Compound & Space group & System & Functional & Remark & Result \\
\hline
SiH2(NEt2)2 adsorbed on a free monolayer of WSe2 & - & molecular adsorption, coverage 0.66 nm⁻² & ωB97M-V//r2SCAN+rVV10 & not checked against measurements & adsorption energy E_ads (negative = exothermic) -0.82 eV \\
interstitial O defect in the near-interface region of a SiO₂/4H-SiC(112̄0) stack & - & 1.4 Å into the 4H-SiC from interface 1, bonded to 2 Si at charge +2, bonded to 3 Si at charge -2 & HISS & one site in one model; one charge is only metastable; includes a wider rearrangement of the stack; the defect moves or rebonds away from this site; the same calculation in HSE06 missed its lab check & position of the 0/-1 charge transition level relative to the valence-band maximum of 4H-SiC 4.15 eV; position of the 0/-2 charge transition level relative to the valence-band maximum of 4H-SiC 3.97 eV; position of the -1/-2 charge transition level relative to the valence-band maximum of 4H-SiC 3.78 eV \\
monoclinic ZrO₂ & No. 14 & Hf(Zr)–C(O), charge +1, spin 1/2, on the O site with 3 Zr at a mean 2.09 Å, about C1 symmetry, nucleus: O with 3 Zr at 2.05 to 2.15 Å, 2.75 Å from the atom with the most spin & r2SCAN on HSE06 geometries & the sign means little, as η is near 1 & ¹⁷O NQCC 0.35 MHz \\
clean, symmetrically dimerized (2×1) diamond(100) surface & - & C atom (in C8H23HfN4; bonded to 2 H and N, and to C of the surface) of reacted Hf(NMe2)4 (split into C8H23HfN4 (on C) and H (on C)), adsorbed at an areal density of 0.99/nm² & r2SCAN on r2SCAN+rVV10 geometries & other products may be lower & ground-state QTAIM charge of C 0.25 e; net Bader charge of the core-ionized carbon atom, core-hole charge included -0.77 e; gain in QTAIM electron population of the adsorbate due to the core hole (exaggerates the charge transfer) 0.66 \\
surface reaction SiHCl₃_ad → SiHCl₂_ad + Cl_ad on Si-terminated Mo₃Si(110) in the presence of 14.8 coadsorbed F per nm² & - & supercell area of 1.35 nm² & harmonic transition-state theory on optB88-vdW//rev-vdW-DF2 & the same calculation in rev-vdW-DF2 missed its lab check on clean surfaces' barriers; the surface itself rearranges; the layer rearranges into a lower form than its reference; the layer has a lower arrangement that the search missed; the barrier may be too high, as the path starts above the reactants' lowest state; counts from the reactant's rearranged layer; the top may be too high, as its layer is in a higher form than the reactant's; may include a further rebuilding of the surface; a lower path may have been missed & log₁₀ of the forward rate constant k_f (s⁻¹) at 200 °C -28.1; log₁₀ of the forward rate constant k_f (s⁻¹) at 300 °C -21.2; log₁₀ of the forward rate constant k_f (s⁻¹) at 400 °C -16.4 \\
Ga₂O₃ (amorphous) & - & Ga atom (bonded to 5 O; 3.48 Å from the defect) at an O vacancy with one H 2.5 Å away (charge -1; as H on metal; the missing O was bonded to 3 Ga; the metals nearest to the vacant site are Ga at 1.1 Å, Ga at 1.6 Å, Ga at 2.5 Å, Ga at 3.1 Å and Ga at 3.4 Å) & HSE06 on r2SCAN geometries & such values missed their lab check; a learned potential made the glass; metals trap two of the electrons & ⁷¹Ga quadrupolar coupling constant C_Q 14.0 MHz \\
reaction Ru(acac)3* → Ru(CH₃C(O)CHC(CH₂)O)(acac)2* + H* on Ru(0001) precovered with 5.7 NH per nm² & - & 1.59 nm² cell, acac: acetylacetonate & harmonic transition-state theory on optB88-vdW//rev-vdW-DF2 & the same calculation in rev-vdW-DF2 missed its lab check on clean surfaces' barriers; may be too fast, as any rise to the separated fragments isn't counted & log₁₀ of the forward rate constant k_f (s⁻¹) at 200 °C 10.6; log₁₀ of the forward rate constant k_f (s⁻¹) at 300 °C 10.9; log₁₀ of the forward rate constant k_f (s⁻¹) at 400 °C 11.1 \\
gas-phase dissociative ionization e⁻ + As(NH2)(OtBu)2 → As(OtBu)2 + NH2⁺ + 2 e⁻ & - & - & r2SCAN-D4//ωB97X-D3(BJ) & not checked against measurements & thermochemical reaction threshold ΔE(0 K) 13.99 eV \\
pristine Cu₂O(111) & - & C atom (in CH3; bonded to 3 H, and to Cu of the surface) of reacted Hf(MeCp)2Me(OMe) (split into C13H17HfO (on O) and CH3 (on Cu)), adsorbed at an areal density of 0.81/nm² & PBEsol ΔSCF on r2SCAN+rVV10 geometries & its lab check passed, but had no case like this; another termination may be more stable; the surface is metastable, as it has a lower form; includes a rearrangement of the slab; other products may be lower & C 1s BE (vs. E_vac of the adsorbate-free surface, one-point calibration to experiment) 288.05 eV \\
fluorinated m-HfO₂(1̄11) slab with F coverage of 18.3 nm⁻² & - & recoil ejection of HfF from the surface, kick away from the surface along its normal, on HfF as a whole incl. bridging ligands, 4 Hf-O, 3 Hf-F and 1 F-Hf anchoring bonds, Hf 2.72 Å below the topmost atom, 1.31 nm² cell, 0 K & r²SCAN & not checked against measurements & frozen-geometry removal energy E_rem of neutral HfF 19.72 eV \\
gaseous GaFCl2 & - & name: dichlorofluorogallium & binary-encounter-Bethe (BEB) theory on G0W0 levels//ωB97X-D3(BJ) & not checked against measurements & electron-impact total ionization cross section (TICS) at 200 eV 8.15 Å²; electron-impact total ionization cross section (TICS) at 500 eV 5.15 Å²; electron-impact total ionization cross section (TICS) at 1000 eV 3.26 Å² \\
Al & Fm-3m & Br trapped at a vacancy, vacancies in equilibrium, under 1 bar of Br2, if no compound forms & PBEsol on rescaled r2SCAN geometries & not checked against measurements & log10 of the equilibrium concentration of dissolved Br in atoms per host atom at 100 °C -23.9; log10 of the equilibrium concentration of dissolved Br in atoms per host atom at 400 °C -14.9; log10 of the equilibrium concentration of dissolved Br in atoms per host atom at 800 °C -10.7 \\